Computed values

B3LYP-D4/C-PCM run on second intermediate in the aqueous cleavage of the Ge-Si bond of GeH2(OH)-SiH3 (a cluster model of SiGe) by F⁻, 3 further explicit waters, etchant at 1 mol/L, associative path; at this point: with the bond broken and a new group on the center finished: d(Ge–Si) for the bond to the leaving group = 4.284 angstrom, new Ge–F bond length = 1.811 angstrom, angle between the newly formed bond and the leaving-group bond = 93 degrees